{"formula": "MgIn2GeN4", "sg": "I-42m, No. 121", "xc": "r²SCAN", "length of lattice vector a [angstrom]": 4.838, "c [angstrom]": 9.294}
{"formula": "NiAs-type TiS", "case": "P incorporated on the S sublattice, 1 in 18", "xc": "r²SCAN", "length of lattice vector a [angstrom]": 3.275, "c [angstrom]": 6.407, "mean distance between the dopant and its 6 nearest neighbours [angstrom]": 2.470, "ΔV/V (per-atom volumes) [%]": 0.330}
{"formula": "IrO2", "sg": "Pa-3, No. 205", "case": "Ti incorporated on the Ir sublattice, 1 in 16", "xc": "r²SCAN", "length of lattice vector a [angstrom]": 4.880, "mean distance between the dopant and its 6 nearest neighbours [angstrom]": 1.987, "ΔV/V (per-atom volumes) [%]": -0.069}
{"formula": "Ga5AlAsSb5", "sg": "P3m1, No. 156", "xc": "r²SCAN", "length of lattice vector a [angstrom]": 4.279, "c [angstrom]": 21.17}
{"formula": "palmierite-type Ba3Nb2O8", "sg": "R-3m, No. 166", "case": "Sn incorporated on the Nb sublattice, 1 in 4", "xc": "r²SCAN", "length of lattice vector a [angstrom]": 6.033, "c [angstrom]": 21.61, "mean distance between the dopant and its 4 nearest neighbours [angstrom]": 1.950, "ΔV/V (per-atom volumes) [%]": 0.208}
{"formula": "Na5GaGe2", "sg": "P21/m", "case": "Pb substituting for Ga, 1 in 4", "xc": "r²SCAN", "length of lattice vector a [angstrom]": 5.681, "b [angstrom]": 9.263, "c [angstrom]": 8.197, "mean distance between the dopant and its 2 nearest neighbours [angstrom]": 2.642, "ΔV/V (per-atom volumes) [%]": 1.680}
{"formula": "WAl3", "sg": "Pmm2, No. 25", "case": "Mo incorporated on the W sublattice, 1 in 8", "xc": "r²SCAN", "length of lattice vector a [angstrom]": 2.761, "b [angstrom]": 4.567, "c [angstrom]": 4.816, "mean distance between the dopant and its 12 nearest neighbours [angstrom]": 2.780, "ΔV/V (per-atom volumes) [%]": -0.013}
{"formula": "Mg2LaPt2", "sg": "P2/m, No. 10", "case": "Ca incorporated on the Mg sublattice, 1 in 12", "xc": "r²SCAN", "length of lattice vector a [angstrom]": 4.248, "b [angstrom]": 4.280, "c [angstrom]": 5.941, "mean distance between the dopant and its 8 nearest neighbours [angstrom]": 2.967, "ΔV/V (per-atom volumes) [%]": 1.648}